Simulation summary

[r²SCAN] HfO2 (space group Pca21), F on O's site next to Mg on Hf's site, in its lowest form at each charge (remark: not checked against measurements): lowest principal elastic dipole moment at charge -1 and EF = Ev (positive sign: defect expands the lattice) = -1.5 eV, elastic dipole tensor, middle principal component, q = -1, EF at VBM, positive if the defect expands the lattice = 1.3 eV, P1 in the -1 charge state for EF = Ev (elastic dipole principal values ordered P1 ≥ P2 ≥ P3, positive for dilatation of the crystal) = 3.5 eV
[r²SCAN] hexagonal gallium mononitride, H–Li defect pair (H_i–Li_Ga), lowest-energy configuration for each charge state (remark: not checked against measurements): lowest principal elastic dipole moment at charge -1 and EF = Ev (positive sign: defect expands the lattice) = 3.4 eV, elastic dipole tensor, middle principal component, q = -1, EF at VBM, positive if the defect expands the lattice = 3.4 eV, P1 in the -1 charge state for EF = Ev (elastic dipole principal values ordered P1 ≥ P2 ≥ P3, positive for dilatation of the crystal) = 6.4 eV
[DD-r²SCAN] α-aluminium oxide (space group R-3c), Mg–C defect pair (Mg_Al–C_O), lowest-energy configuration for each charge state (remark: not checked against measurements): lowest principal elastic dipole moment at charge +1 and EF = Ev (positive sign: defect expands the lattice) = 6.0 eV, elastic dipole tensor, middle principal component, q = +1, EF at VBM, positive if the defect expands the lattice = 12.4 eV, P1 in the +1 charge state for EF = Ev (elastic dipole principal values ordered P1 ≥ P2 ≥ P3, positive for dilatation of the crystal) = 23.7 eV
[HSE06] diamond cubic Si (space group Fd-3m), Ga on Si's site next to Sn on Si's site, in its lowest form at each charge (remark: the pair may not be bound): lowest principal elastic dipole moment at charge -1 and EF = Ev (positive sign: defect expands the lattice) = 8.5 eV, elastic dipole tensor, middle principal component, q = -1, EF at VBM, positive if the defect expands the lattice = 9.1 eV, P1 in the -1 charge state for EF = Ev (elastic dipole principal values ordered P1 ≥ P2 ≥ P3, positive for dilatation of the crystal) = 9.1 eV
[DD-r²SCAN] rutile tin(IV) oxide, vacancy–Zn defect pair (Va_O–Zn_Sn), lowest-energy configuration for each charge state (remark: not checked against measurements): lowest principal elastic dipole moment at charge +2 and EF = Ev (positive sign: defect expands the lattice) = -8.5 eV, elastic dipole tensor, middle principal component, q = +2, EF at VBM, positive if the defect expands the lattice = 10.0 eV, P1 in the +2 charge state for EF = Ev (elastic dipole principal values ordered P1 ≥ P2 ≥ P3, positive for dilatation of the crystal) = 10.9 eV
[HSE06] alpha-quartz silicon(IV) oxide (space group P3_221), Zr–Zr defect pair (Zr_Si–Zr_Si), lowest-energy configuration for each charge state (remark: the pair may not be bound; not checked against measurements): minimum principal component of the elastic dipole tensor for q = 0 (positive = expansive) = 5.0 eV, middle principal value of the elastic dipole tensor Pij at q = 0 (positive = expands the crystal) = 5.3 eV, largest eigenvalue of the defect force-dipole tensor at charge 0 (positive when the defect expands the lattice) = 15.0 eV
[DD-r²SCAN] α-germanium, Sn–C defect pair (Sn_Ge–C_Ge), lowest-energy configuration for each charge state: minimum principal component of the elastic dipole tensor for q = 0 (positive = expansive) = -7.8 eV, middle principal value of the elastic dipole tensor Pij at q = 0 (positive = expands the crystal) = -7.8 eV, largest eigenvalue of the defect force-dipole tensor at charge 0 (positive when the defect expands the lattice) = -6.6 eV
[HSE06] wurtzite BeO (space group P63mc), interstitial S, in the lowest form on its migration path (remark: a rival form or path lies close; not checked against measurements): lowest principal elastic dipole moment at charge +2 and EF = Ev (positive sign: defect expands the lattice) = 22.5 eV, elastic dipole tensor, middle principal component, q = +2, EF at VBM, positive if the defect expands the lattice = 25.2 eV, P1 in the +2 charge state for EF = Ev (elastic dipole principal values ordered P1 ≥ P2 ≥ P3, positive for dilatation of the crystal) = 39.2 eV
[r²SCAN] 4H-carborundum (space group P6_3mc), S–Mg defect pair (S_C–Mg_Si), lowest-energy configuration for each charge state (remark: not checked against measurements): minimum principal component of the elastic dipole tensor for q = 0 (positive = expansive) = 14.7 eV, middle principal value of the elastic dipole tensor Pij at q = 0 (positive = expands the crystal) = 25.9 eV, largest eigenvalue of the defect force-dipole tensor at charge 0 (positive when the defect expands the lattice) = 25.9 eV
[r²SCAN] hafnon (hafnium(IV) silicate), N–La defect pair (N_O–La_Hf), lowest-energy configuration for each charge state (remark: the pair may not be bound; not checked against measurements): lowest principal elastic dipole moment at charge -2 and EF = Ev (positive sign: defect expands the lattice) = 30.7 eV, elastic dipole tensor, middle principal component, q = -2, EF at VBM, positive if the defect expands the lattice = 31.0 eV, P1 in the -2 charge state for EF = Ev (elastic dipole principal values ordered P1 ≥ P2 ≥ P3, positive for dilatation of the crystal) = 36.5 eV